DFT results

* polar Pca2₁ phase of HfO2 with 6.25 cat.% Al and compensating vacancies on 1.56% of O sites, the Al filling adjacent cation planes perpendicular to b in turn, variable-cell relaxation to zero stress, Hf30Al2O63 supercell: HSE06 orientationally averaged static dielectric constant, clamped cell 21.8, low-frequency dielectric constant along [100], the long axis, at constant strain 17.8, static dielectric constant along b at fixed strain 23.3, static relative permittivity ε_r along the polar c-axis at constant strain 24.4
* polar orthorhombic Hf0.5Zr0.5O2 with Si substituting for 6.25% of the cations, zero stress, one Hf15Zr15Si2O64 special quasirandom structure (SQS): r2SCAN+rVV10 orientationally averaged static dielectric constant, clamped cell 25.0, low-frequency dielectric constant along [100], the long axis, at constant strain 18.9, static dielectric constant along b at fixed strain 27.3, static relative permittivity ε_r along the polar c-axis at constant strain 28.9
* Co-doped monoclinic Hf0.5Zr0.5O2 (P21/c) with Co on 9.38% of cation sites and charge-compensating vacancies on 4.69% of O sites, zero stress, one Zr15Hf14Co3O61 special quasirandom structure (SQS): HSE06 orientationally averaged static dielectric constant, clamped cell 17.3, smallest eigenvalue of the static ε_r tensor at zero strain change 15.3, median principal value of the static relative permittivity tensor, constant strain 18.0, largest principal static dielectric constant at fixed strain 18.6
* Hf-site co-substituted SrHfO3 perovskite (1 Al + 1 Nb, 8-f.u. cell), lowest arrangement found, stress-free, space group P-1, pseudocubic axes a ≤ b ≤ c, single domain at 0 K and fixed strain: r2SCAN+rVV10 with PBEsol's Born charges and ε∞ (remark: this method missed its lab check) mean static relative permittivity 35.7, static dielectric tensor component ε_aa 33.6, zero-frequency dielectric constant for E ∥ b 35.5, static relative permittivity along the c axis 38.1
* tetragonal (P42/nmc) ZrO2 with Si on 6.25% of the cation sites, with the dopants filling adjacent cation planes in turn, normal to the polar phase's b axis, stress-free, Zr30Si2O64 cell: LDA (remark: the same calculation in r2SCAN+rVV10 missed its lab check) orientationally averaged static dielectric constant, clamped cell 31.6, smallest eigenvalue of the static ε_r tensor at zero strain change 28.3, median principal value of the static relative permittivity tensor, constant strain 28.3, largest principal static dielectric constant at fixed strain 38.3
* perovskite-type SrTiO3 in which barium replaces 4 of the strontium atoms in 8 formula units, one quasi-random cell, (111) film at +2% biaxial strain, space group Cc, pseudocubic axes a ≤ b ≤ c, single domain at 0 K and fixed strain: r2SCAN+rVV10 with PBEsol's Born charges and ε∞ (remark: this method missed its lab check; for one orientation of the dopants; the cell is polar, so this may be a frozen ferroelectric's response; omits the quantum motion that keeps real SrTiO3 non-polar) mean static relative permittivity 56.6, static dielectric constant perpendicular to the film 53.9, static dielectric tensor component ε_aa 48.9, zero-frequency dielectric constant for E ∥ b 60.4, static relative permittivity along the c axis 60.4
* 6.25% Ge-substituted monoclinic ZrO2, P21/c, with dopant layers occupying successive neighbouring cation planes perpendicular to c of the polar phase, variable-cell relaxation to zero stress, Zr30Ge2O64 supercell: r2SCAN+rVV10 orientationally averaged static dielectric constant, clamped cell 19.7, smallest eigenvalue of the static ε_r tensor at zero strain change 16.5, median principal value of the static relative permittivity tensor, constant strain 20.1, largest principal static dielectric constant at fixed strain 22.5
* polar orthorhombic HfO2 with Si substituting for 6.25% of the cations, zero stress, one Hf30Si2O64 special quasirandom structure (SQS): HSE06 orientationally averaged static dielectric constant, clamped cell 24.1, low-frequency dielectric constant along [100], the long axis, at constant strain 18.4, static dielectric constant along b at fixed strain 26.1, static relative permittivity ε_r along the polar c-axis at constant strain 27.8
* CaZrO3 perovskite, single-domain (110) film, +2% biaxial epitaxial strain, Pnma, a_pc ≤ b_pc, at 0 K and constant strain: r2SCAN+rVV10 with PBEsol's Born charges and ε∞ (remark: not checked against measurements) mean static relative permittivity 46.1, static dielectric constant perpendicular to the film 29.9, static dielectric tensor component ε_aa 29.4, zero-frequency dielectric constant for E ∥ b 29.4, static relative permittivity along the c axis 79.5
* polar orthorhombic (Pca21) ZrO2 with Al on 12.5% of the cation sites and F on 6.25% of the anion sites, zero stress, one Zr28Al4O60F4 special quasirandom structure (SQS): HSE06 (remark: the polar phase is strongly distorted; a more distorted form of the stress-free polar phase is lower; the cell is held, and may deform if free; linear only in small fields) orientationally averaged static dielectric constant, clamped cell 28.9, low-frequency dielectric constant along [100], the long axis, at constant strain 18.8, static dielectric constant along b at fixed strain 29.4, static relative permittivity ε_r along the polar c-axis at constant strain 38.5
* HfO2 in the tetragonal P42/nmc structure with Er replacing 12.5% of the cations, charge-balanced by vacancies on 3.12% of the O sites, zero stress, one Hf28Er4O62 special quasirandom structure (SQS): LDA (remark: the same calculation in r2SCAN+rVV10 missed its lab check; the tetragonal cell is distorted, and is tetragonal only on average) orientationally averaged static dielectric constant, clamped cell 31.7, smallest eigenvalue of the static ε_r tensor at zero strain change 29.4, median principal value of the static relative permittivity tensor, constant strain 31.3, largest principal static dielectric constant at fixed strain 34.5
* Pca2₁ ZrO2 with 6.25% Ca on cation sites, compensated by vacancies on 3.12% of O sites, zero stress, one Zr30Ca2O62 special quasirandom structure (SQS): r2SCAN (remark: the polar phase is strongly distorted) orientationally averaged static dielectric constant, clamped cell 33.2, low-frequency dielectric constant along [100], the long axis, at constant strain 23.5, static dielectric constant along b at fixed strain 31.6, static relative permittivity ε_r along the polar c-axis at constant strain 44.5
* polar orthorhombic (Pca21) HfO2 with uncompensated vacancies on 3.12% of the O sites, (111) film at -2% biaxial strain, Hf32O62 cell: r2SCAN+rVV10 (remark: not checked against measurements) orientationally averaged static dielectric constant, clamped cell 20.2, out-of-plane static relative permittivity of the film, strain-clamped 21.4, ⟨ε_∞⟩ 5.09, low-frequency dielectric constant along [100], the long axis, at constant strain 18.2, static dielectric constant along b at fixed strain 21.6, static relative permittivity ε_r along the polar c-axis at constant strain 20.9
* Er-doped monoclinic ZrO2 (P21/c) with Er on 6.25% of cation sites and charge-compensating vacancies on 1.56% of O sites, zero stress, one Zr30Er2O63 special quasirandom structure (SQS): r2SCAN orientationally averaged static dielectric constant, clamped cell 19.7, smallest eigenvalue of the static ε_r tensor at zero strain change 16.7, median principal value of the static relative permittivity tensor, constant strain 20.3, largest principal static dielectric constant at fixed strain 22.0
* Mg-doped monoclinic Hf0.5Zr0.5O2 (P21/c) with Mg on 3.12% of cation sites and charge-compensating vacancies on 1.56% of O sites, on a (001) polar-phase template at -3% epitaxial strain, in its own energetically favored orientation, one Zr16Hf15MgO63 quasirandom configuration: PBEsol (remark: not checked against measurements) orientationally averaged static dielectric constant, clamped cell 17.9, static permittivity normal to the film at fixed strain, with its long axis along the film's normal and its twofold axis in the film's plane 15.5, ⟨ε_∞⟩ 5.11, smallest eigenvalue of the static ε_r tensor at zero strain change 15.2, median principal value of the static relative permittivity tensor, constant strain 18.7, largest principal static dielectric constant at fixed strain 19.9
* tetragonal (P42/nmc) Hf0.5Zr0.5O2 co-doped with 3.12 at.% Gd and 3.12 at.% Ta (cation basis), zero stress, one Hf15Zr15GdTaO64 special quasirandom structure (SQS): r2SCAN+rVV10 (remark: this method missed its lab check; the cell is held, and may deform if free; functionals disagree widely) orientationally averaged static dielectric constant, clamped cell 71.4, smallest eigenvalue of the static ε_r tensor at zero strain change 18.3, median principal value of the static relative permittivity tensor, constant strain 92.5, largest principal static dielectric constant at fixed strain 103.3
* tetragonal (P42/nmc) ZrO2, clamped to the polar phase's (101) plane at +2% biaxial strain, in its own lowest orientation: PBEsol (remark: the same calculation in r2SCAN+rVV10 missed its lab check) orientationally averaged static dielectric constant, clamped cell 49.3, zero-frequency out-of-plane permittivity, strain-clamped, with the fourfold axis roughly 45° from the film normal 39.6, smallest eigenvalue of the static ε_r tensor at zero strain change 18.6, median principal value of the static relative permittivity tensor, constant strain 61.8, largest principal static dielectric constant at fixed strain 67.4
* a (001) superlattice of anatase TiO2 and SnO2, 1 and 1 cation planes in turn, stress-free, space group I-4m2, the ideal anatase cell's axes a ≤ b, single domain at 0 K and fixed strain: LDA (remark: the same calculation in r2SCAN+rVV10 missed its lab check) mean static relative permittivity 35.3, ε_⊥(ω = 0) normal to the layers 13.3, static dielectric tensor component ε_aa 46.3, zero-frequency dielectric constant for E ∥ b 46.3, static relative permittivity along the c axis 13.3
* polar orthorhombic (Pca21) HfO2 with Lu on 12.5% of the cation sites and compensating vacancies on 3.12% of the O sites, stress-free, one quasi-random Hf28Lu4O62 cell: LDA orientationally averaged static dielectric constant, clamped cell 22.7, low-frequency dielectric constant along [100], the long axis, at constant strain 19.6, static dielectric constant along b at fixed strain 22.8, static relative permittivity ε_r along the polar c-axis at constant strain 25.9
* Al-Ta co-doped m-ZrO2 (P21/c), 12.5 cat% Al and 12.5 cat% Ta, zero stress, one Zr24Al4Ta4O64 special quasirandom structure (SQS): PBEsol orientationally averaged static dielectric constant, clamped cell 21.1, smallest eigenvalue of the static ε_r tensor at zero strain change 17.6, median principal value of the static relative permittivity tensor, constant strain 21.9, largest principal static dielectric constant at fixed strain 23.8
* P42/nmc HfO2 containing 6.25 cation% Sc, compensating O vacancies on 1.56% and further uncompensated O vacancies on 3.12% of the O sites, zero stress, one Hf30Sc2O61 special quasirandom structure (SQS): LDA (remark: the same calculation in r2SCAN+rVV10 missed its lab check; the tetragonal cell is distorted, and is tetragonal only on average) orientationally averaged static dielectric constant, clamped cell 28.1, smallest eigenvalue of the static ε_r tensor at zero strain change 21.2, median principal value of the static relative permittivity tensor, constant strain 27.7, largest principal static dielectric constant at fixed strain 35.3
* Ti-site co-substituted CaTiO3 perovskite (1 Sc + 1 Nb, 8-f.u. cell), lowest-energy configuration found, zero stress, space group P1, pseudocubic axes a ≤ b ≤ c, single-domain response at 0 K and constant strain: PBEsol (remark: the same calculation in r2SCAN+rVV10 missed its lab check; the cell is polar, so this may be a frozen ferroelectric's response; r2SCAN+rVV10 overestimates undoped CaTiO3's permittivity) mean static relative permittivity 212, static dielectric tensor component ε_aa 260, zero-frequency dielectric constant for E ∥ b 251, static relative permittivity along the c axis 125
* Pca2₁ Hf0.5Zr0.5O2 with 12.5% Gd on cation sites, compensated by vacancies on 3.12% of O sites, zero stress, one Hf14Zr14Gd4O62 special quasirandom structure (SQS): PBEsol orientationally averaged static dielectric constant, clamped cell 25.8, low-frequency dielectric constant along [100], the long axis, at constant strain 22.0, static dielectric constant along b at fixed strain 26.2, static relative permittivity ε_r along the polar c-axis at constant strain 29.3
* polar orthorhombic ZrO2 with Ce substituting for 12.5% of the cations, zero stress, one Zr28Ce4O64 special quasirandom structure (SQS): HSE06 orientationally averaged static dielectric constant, clamped cell 27.7, low-frequency dielectric constant along [100], the long axis, at constant strain 22.7, static dielectric constant along b at fixed strain 28.9, static relative permittivity ε_r along the polar c-axis at constant strain 31.5